DFT results

T-phase (P42/nmc) HfO2 (101) film with 5 layers of metal ions and vacuum on both sides, indexing cell 3.6 Å × 3.6 Å × 5.2 Å, HF uptake of 1 per 45 Å² per side by r2SCAN+rVV10 (remark: not checked against measurements) → average Bader charge on the cations of cation plane 1, counting inwards from the surface (mean of the two sides) 2.67 e, average Bader charge on the cations of cation plane 2, counting inwards from the surface (mean of the two sides) 2.68 e, average Bader charge on the cations of cation plane 3, counting inwards from the surface (mean of the two sides) 2.68 e
a free-standing (011) film of 8 cation layers cut from monoclinic (P21/c) ZrO2, 2×1 cell, bare by r2SCAN+rVV10 (remark: not checked against measurements) → average Bader charge on the cations of cation plane 1, counting inwards from the surface (mean of the two sides) 2.60 e, average Bader charge on the cations of cation plane 2, counting inwards from the surface (mean of the two sides) 2.66 e, average Bader charge on the cations of cation plane 3, counting inwards from the surface (mean of the two sides) 2.67 e, average Bader charge on the cations of cation plane 4, counting inwards from the surface (mean of the two sides) 2.67 e
free-standing rutile (P42/mnm) TiO2(101) slab with 6 cation layers, pristine surfaces, ε_biaxial = -2% by r2SCAN+rVV10 (remark: not checked against measurements) → average Bader charge on the cations of cation plane 1, counting inwards from the surface (mean of the two sides) 2.30 e, average Bader charge on the cations of cation plane 2, counting inwards from the surface (mean of the two sides) 2.35 e, average Bader charge on the cations of cation plane 3, counting inwards from the surface (mean of the two sides) 2.36 e
freestanding (010)-oriented antipolar Pbca Hf0.5Zr0.5O2 thin film with a thickness of 6 cation layers, indexing basis (a, b, c) = (10.0, 5.2, 5.1) Å, interleaved Hf and Zr planes, ε∥ = +1.5% (biaxial), both faces bare by r2SCAN+rVV10 (remark: not checked against measurements) → avg. cation Bader charge, cation layer no. 1 from higher-vacuum-level surface 2.58 e, avg. cation Bader charge, cation layer no. 2 from higher-vacuum-level surface 2.67 e, avg. cation Bader charge, cation layer no. 3 from higher-vacuum-level surface 2.68 e, avg. cation Bader charge, cation layer no. 4 from higher-vacuum-level surface 2.68 e, avg. cation Bader charge, cation layer no. 5 from higher-vacuum-level surface 2.67 e, avg. cation Bader charge, cation layer no. 6 from higher-vacuum-level surface 2.59 e